formula & symmetry & theory & remark & result \\
\hline
BiAlSe$_2$F$_4$ & P2$_1$/c, #14 & r²SCAN+rVV10 & - & cell volume per atom 17.2 Å³/atom \\
BaCo$_2$SnN$_2$ & P$\bar{1}$, #2 & DFT (r2SCAN) & - & density 6.03 g/cc; energy relative to competing phases 92 meV per atom; E$_{coh}$ per atom 4.31 eV atom⁻¹; density of states at the Fermi level 0.59 per eV per atom \\
FeSc$_2$TaS$_6$ & I4$_1$/amd, #141 & r²SCAN+rVV10 & - & largest atom-resolved magnetic moment 3.16 μB; net magnetization 0.00 T; magnitude of the spin polarisation of the Fermi-level density of states 0.00 %; min(E$_{non}$-FM) − E$_{FM}$ -22 meV per magnetic atom \\
Mg$_4$Ni$_2$GeO$_8$(101) surface & I4/mmm, #139 & DFT (r2SCAN) & - & γ$_{surf}$ 2.36 J/m2 \\
CaCrSb & P4/nmm & r²SCAN+rVV10 & - & calculated band-gap energy 0.24 eV \\
CrNbRuSe$_6$ & Cm, #8 & r²SCAN+rVV10 & the magnetic order is undecided & largest atom-resolved magnetic moment 2.69 μB; net magnetization 0.00 T; magnitude of the spin polarisation of the Fermi-level density of states 0.00 %; min(E$_{non}$-FM) − E$_{FM}$ -4 meV per magnetic atom \\
Bi$_2$Zn$_2$Mn$_3$In$_4$Te$_8$ & P$\bar{3}$m1, #164 & r²SCAN+rVV10 & - & ΔH$_f$ -0.34 eV atom⁻¹ \\
Y2HfFe6Ru3B6 & R-3m & DFT (r2SCAN) & - & net magnetization 0.63 μB per atom \\
Mn$_3$SiO$_8$ & C2/m, #12 & r²SCAN+U & - & ΔH$_f$ -2.11 eV atom⁻¹ \\
BeNiHfS$_4$ & P4$_1$22, #91 & r²SCAN+rVV10 & - & calculated band-gap energy 0.97 eV \\
Hf$_3$O$_4$H$_4$ & I4/mmm, #139 & DFT (r2SCAN) & - & ΔH$_f$ -2.05 eV atom⁻¹ \\
HfFeSi3 & Cmmm & DFT (r2SCAN) & - & cell volume per atom 14.8 Å³/atom \\